Calculated properties

Formula; Space group; Case; Functional; Result
BeCu2GeS4; I-4; -1.5% biaxial strain in the (001) plane, other dimensions held; DFT (PBEsol); "median optical transition energy 4.675 eV; elastic strain energy 5.319 meV/atom; direction-averaged in-plane stress σip (positive for tension) -3.269 GPa"
ordered In0.6Al0.4As0.2Sb0.8; C2, no. 5; -; DFT (r2SCAN); median optical transition energy 3.498 eV
ordered In0.5Ga0.5BAs2; Cm, no. 8; 5 GPa; DFT (r2SCAN); median optical transition energy 4.476 eV
InSiTe3; P-31m, no. 162; strained +1.5% in shear between [11-20] and [1-100]; rev-vdW-DF2; "median optical transition energy 2.693 eV; elastic strain energy 0.530 meV/atom; shear stress τ 0.363 GPa"